Simulation summary

CoRu2PdGe4 in Pm | PBEsol | density of states within about 0.2 eV of the Fermi level 0.389 states/eV per atom | spin polarisation near the Fermi level -20.74 % | largest spin moment on one atom 0.398 μB
tetragonal Al3Pd4La2Si in P-4m2, no. 115, (100) in-plane biaxial strain of +0.8% | PBEsol (remark: doubtful) | density of states within about 0.2 eV of the Fermi level 0.647 states/eV per atom
trigonal V2TeSe6 in P-31m, no. 162, in the Sn2TeSe6 lattice | r²SCAN+D3(BJ) | density of states within about 0.2 eV of the Fermi level 0.798 states/eV per atom | spin polarisation near the Fermi level 69.44 % | largest spin moment on one atom 1.605 μB
YRu3AlSb in P-6m2 | PBEsol (remark: doubtful) | density of states within about 0.2 eV of the Fermi level 0.959 states/eV per atom
rhombohedral Pd4B in R-3m, no. 166 | PBEsol | density of states within about 0.2 eV of the Fermi level 0.571 states/eV per atom
cubic V6GePb in Pm-3, no. 200, pressurized to 6 GPa | r2SCAN | density of states within about 0.2 eV of the Fermi level 1.433 states/eV per atom
tetragonal CuPt5Co4 in P4/mmm, no. 123, (001) in-plane biaxial strain of +1% | LDA | density of states within about 0.2 eV of the Fermi level 1.080 states/eV per atom | spin polarisation near the Fermi level -52.70 % | largest spin moment on one atom 1.837 μB | magnetocrystalline anisotropy (positive for an easy axis) 0.555 meV/atom | magnetocrystalline anisotropy per volume (positive for an easy axis) 6.962 MJ/m³ | orbital moment of the most magnetic element 0.080 μB
ReO3 in P6/mmm, on the lattice of WO3 | r2SCAN | density of states within about 0.2 eV of the Fermi level 0.202 states/eV per atom | mean Fermi velocity 7.287 10⁵ m/s
orthorhombic CuCo5Ni2 in Cmmm, no. 65, in the Pt2Co5Cu lattice | r2SCAN | density of states within about 0.2 eV of the Fermi level 0.957 states/eV per atom | spin polarisation near the Fermi level -71.17 % | largest spin moment on one atom 2.078 μB | orbital moment of the most magnetic element 0.090 μB
Ga3Se4 in R-3m | r²SCAN+D3(BJ) | density of states within about 0.2 eV of the Fermi level 0.162 states/eV per atom
TaCoAl in P-62m | rMS-RPBEl | density of states within about 0.2 eV of the Fermi level 0.496 states/eV per atom
trigonal HgGe3C2 in P3m1, no. 156 | LDA | density of states within about 0.2 eV of the Fermi level 0.297 states/eV per atom
TaNbRh6 in P4/mmm, -4.5% biaxial strain in the (001) plane, other dimensions held | r2SCAN | density of states within about 0.2 eV of the Fermi level 0.445 states/eV per atom | energy relative to the unstrained cell 137.7 meV/atom | mean in-plane stress, positive in tension -37.57 GPa
orthorhombic MoZr2Ge6 in C222, no. 21 | r2SCAN | density of states within about 0.2 eV of the Fermi level 0.264 states/eV per atom | shear modulus (Hill average) 101.6 GPa | Young's modulus (Hill average) 243.6 GPa | Poisson's ratio (Hill average) 0.199 | longitudinal speed of sound in a polycrystal 5.904 km/s | transverse speed of sound in a polycrystal 3.620 km/s
tetragonal Pt4S in P-421c, no. 114, pressurized to 5 GPa | rMS-RPBEl | density of states within about 0.2 eV of the Fermi level 0.477 states/eV per atom
trigonal Pb2Pd4Mg3 in P-3m1, no. 164 | r2SCAN | density of states within about 0.2 eV of the Fermi level 0.283 states/eV per atom
tetragonal Ga2Au2Sr in P4/nmm, no. 129 | r2SCAN | density of states within about 0.2 eV of the Fermi level 0.404 states/eV per atom
CoPtPd2 in I-4m2 | HSE06 | density of states within about 0.2 eV of the Fermi level 0.647 states/eV per atom | spin polarisation near the Fermi level -50.86 % | largest spin moment on one atom 2.602 μB
Zn2InP2 in I4/mmm | LDA | density of states within about 0.2 eV of the Fermi level 0.371 states/eV per atom
orthorhombic Ga2AgAu in Cmcm, no. 63 | HSE06 | density of states within about 0.2 eV of the Fermi level 0.257 states/eV per atom
ReSeTe, 2D form | LDA | density of states within about 0.2 eV of the Fermi level 0.647 states/eV per atom
trigonal NiTiB in P-3m1, no. 164 | GAM | density of states within about 0.2 eV of the Fermi level 0.540 states/eV per atom
rhombohedral Al2CuTi2 in R3m, no. 160, under uniaxial strain of +2% in the [0001] direction, other dimensions fixed | BEEF-vdW | density of states within about 0.2 eV of the Fermi level 0.865 states/eV per atom
rhombohedral Si3Ge6C in R3m, no. 160, under uniaxial strain of +2% in the [0001] direction, other dimensions fixed | r2SCAN | density of states within about 0.2 eV of the Fermi level 0.053 states/eV per atom | energy relative to the unstrained cell 4.773 meV/atom | uniaxial stress, positive in tension 3.884 GPa
rhombohedral MoNbHfS6 in R3, no. 146 | rVV10 (remark: not the ground state) | density of states within about 0.2 eV of the Fermi level 0.562 states/eV per atom | spin polarisation near the Fermi level 5.43 % | largest spin moment on one atom 1.056 μB
PuSe in Pm-3m | vdW-DF2 | density of states within about 0.2 eV of the Fermi level 1.151 states/eV per atom | mean Fermi velocity 1.537 10⁵ m/s | spin polarisation near the Fermi level 96.85 % | shear modulus (Hill average) 25.04 GPa | Young's modulus (Hill average) 65.55 GPa | elastic constant C11 102.0 GPa
cubic InTi7N2 in Fm-3m, no. 225 | HSE06 | density of states within about 0.2 eV of the Fermi level 0.882 states/eV per atom
SnGe3 in P-4m2 | HSEsol | density of states within about 0.2 eV of the Fermi level 0.014 states/eV per atom
Hf3Zr3CoSb2 in P-62m | HSE06 | density of states within about 0.2 eV of the Fermi level 0.487 states/eV per atom
tetragonal AgSr5 in P4/mmm, no. 123, (100) in-plane biaxial strain of -1% | r2SCAN | density of states within about 0.2 eV of the Fermi level 1.043 states/eV per atom | energy relative to the unstrained cell 0.892 meV/atom | mean in-plane stress, positive in tension -0.393 GPa
tetragonal Ca4Zn2N2BiSb in P4/mmm, no. 123, applied [001]–[110] shear of +4.5% | PBEsol | density of states within about 0.2 eV of the Fermi level 0.100 states/eV per atom | energy relative to the unstrained cell 7.507 meV/atom | shear stress 2.687 GPa
tetragonal Ag5ZrSc4 in P4/mmm, no. 123 | HSE06 | density of states within about 0.2 eV of the Fermi level 0.686 states/eV per atom